Simulation summary

Within r2SCAN, the fcc Cu Σ13 (431)[-111] symmetric tilt GB with Ti at the boundary (segregant areal density 1.02 nm^-2) (remark: this method missed its lab check) is found to have a segregation energy from its most stable site in bulk Cu (negative if bound) (most stable site) of -0.64 eV.